Simulation summary

Within DFT (LDA), the (010) surface of Bi2Te2Se (P21/m) (6.5 Å film) (remark: doubtful: the cell's symmetry or starting geometry may have kept it from a lower structure) is found to have a VBM depth below vacuum of 5.0 eV. Within HISS, a neutral As vacancy (site 4 of 4) in a sheet of GeAs2 (48-atom cell) is found to have a VBM depth below vacuum of 5.8 eV. Cadmium substituting for copper in a sheet of CuC4N2H4Cl2 (on 1 of 4 sublattice sites) was studied in DFT-PBEsol (remark: doubtful: the cells may be in different spin or electronic states, so their differences needn't come from the stated change), where its VBM depth below vacuum equals 5.5 eV. Within HISS+SOC, SrAgBi (110) (F-43m, #216) (12.5 Å thick film) is found to have a VBM depth below vacuum of 3.7 eV.